DFT results

## rearranged form of fluorinated rutile TiO2(110), with terminal F and bridging F, after replacing 1.7 O per nm² by 2 F each, surface area of 1.15 nm² per cell
r2SCAN+rVV10 results
remark: a rebuilt layer, which a real surface needn't reach; from a provisional projection; sensitive to the slab's thickness
mean F-Ti ICOHP for added F bonded to 2 Ti: -3.15 eV
⟨ICOBI⟩(F–Ti), added F, CN_Ti = 2: 0.39

## initially bare TiN(100), after replacing 8.4 N per nm² by 3 F each, surface area of 0.71 nm² per cell
r2SCAN+rVV10 results
remark: a rebuilt layer, which a real surface needn't reach; from a provisional projection
mean F-Ti ICOHP for added F bonded to 3 Ti: -2.31 eV
⟨ICOBI⟩(F–Ti), added F, CN_Ti = 3: 0.25